DFT results

Calculations on AlN, layered hexagonal, buckling suppressed by constraint, In dopant on 8.33% of cation sites (in-plane lattice fixed to that of wurtzite (0001) at +2% biaxial strain, one Al₄₄In₄N₄₈ special quasirandom structure) with r2SCAN+rVV10 (remark: not checked against measurements) yield a lattice constant a of 3.201 Å and a lattice constant c of 4.409 Å.
With r²SCAN, we obtain for Al₀.₈₃Sc₀.₁₇N, layered hexagonal, buckling suppressed by constraint, Y dopant on 8.33% of cation sites (fully relaxed, single Al₃₆Sc₈Y₄N₄₈ SQS) (remark: not checked against measurements) a lattice constant a of 3.421 Å and a lattice constant c of 4.323 Å.
Calculations on the Ruddlesden–Popper (RP) compound Sr₃Ti₂O₇ (fully relaxed, space group I4/mmm, axes of the ideal Ruddlesden-Popper cell with a ≤ b) with LDA (remark: this method missed its lab check) yield a lattice constant a of 3.850 Å, a lattice constant b of 3.850 Å, a lattice constant c of 20.031 Å and a volume per formula unit of 148.43 Å³.
Calculations on zincblende GaN with 4.17% In cation substitution (fully relaxed, single Ga₄₆In₂N₄₈ SQS) with r²SCAN (remark: not checked against measurements) yield a lattice constant a of 4.519 Å.